First-principles data

As8Se3 (R-3m) by r2SCAN+rVV10 => unscreened plasma energy of free electrons 1.52 eV, least unscreened plasma energy over polarisations 1.34 eV, sunlight absorbed by an opaque piece 45 %, daylight through a 10 nm film 12 %, width of hyperbolic range 0.00 eV, mean interband ε2 from 800 to 2500 nm 19
Au₂TiZrGe₄ (P4mm, #99) by r2SCAN meta-GGA => states at the Fermi level per eV per atom of its element (Zr 4d) 0.66, states at the Fermi level per eV per atom of its element (Ti 3d) 1.03, states at the Fermi level per eV per atom of its element (Au 5d) 0.13, states at the Fermi level per eV per atom of its element (Ge 4s) 0.022, states at the Fermi level per eV per atom of its element (Ge 4p) 0.24
ZnCoHf₂ (P4/mmm, #123) by r2SCAN meta-GGA => interband ε2 (0.5 eV) 25, interband ε2 (0.75 eV) 14, interband ε2 (1 eV) 18, interband ε2 (1.25 eV) 23, interband ε2 (1.5 eV) 27, interband ε2 (2 eV) 22
KTlSiSeS2 (C2/m) by r2SCAN+rVV10 => energy above hull 9 meV/atom, cohesive energy 3.78 eV/atom, density 4.18 g/cm³, formation energy with spin-orbit coupling -0.932 eV/atom